Within DFT-PBE, the (100) Ta$_{2}$Zr$_{3}$C$_{5}$ surface (R$\bar{3}$m, No. 166) (8.4 Å film) is found to have a ⟨d$_{NN}$⟩ of 2.142 angstrom, a separation of the film's two opposite outermost atomic planes of 7.568 angstrom and a smallest interatomic separation of 2.014 angstrom.
Within DFT-PBEsol, the (010) Co$_{4}$Rh surface (Immm, No. 71) (3.5 Å film) is found to have a ⟨d$_{NN}$⟩ of 2.351 angstrom, a separation of the film's two opposite outermost atomic planes of 1.976 angstrom and a smallest interatomic separation of 2.324 angstrom.
the (100) MoW$_{2}$Si$_{6}$ surface (C2/m, No. 12) (3.9 Å film) was studied in DFT-PBEsol, where its ⟨d$_{NN}$⟩ equals 2.501 angstrom, its separation of the film's two opposite outermost atomic planes equals 2.472 angstrom and its smallest interatomic separation equals 2.459 angstrom.
Within rev-vdW-DF2, a nanosheet of MoWO$_{6}$ (Pm, No. 6) (2 layers) is found to have a ⟨d$_{NN}$⟩ of 1.787 angstrom, a separation of the outermost nuclei along the surface normal of 13.56 angstrom and a mean interlayer distance of 7.208 angstrom.